Simulation summary

alpha-ZnCl₂, at 300 K; r2SCAN+rVV10; median mean free path of heat carriers: 10 nm; median group speed of heat-conducting phonon modes: 1.6 km/s; median τ of heat-carrying phonons: 5.4 ps
melilite-type Sr₂MgSi₂O₇; r²SCAN; conduction-band Fröhlich electron–phonon coupling constant: 2.73; polaronic binding energy of a conduction electron: 153 meV; electron polaron effective mass: 0.80 m0; hole Fröhlich coupling constant: 9.87; mean longitudinal optical phonon energy: 54 meV